Simulation summary

HSE06 on r²SCAN geometries run on amorphous InGaZnO4, O atom (bonded to 1 In, 1 Ga and 1 Zn; 2.65 Å from the defect) at an O vacancy holding two H (charge +2; as one H on metal and a hydroxyl; the missing O was bonded to 2 Ga and 1 Zn; nearest metals Ga at 2.0 Å, Zn at 2.1 Å, Ga at 2.5 Å, Ga at 3.1 Å and In at 3.4 Å) (remark: such values missed their lab check; a learned potential made the glass) finished: ¹⁷O quadrupole coupling constant (C_Q) = 5.13 MHz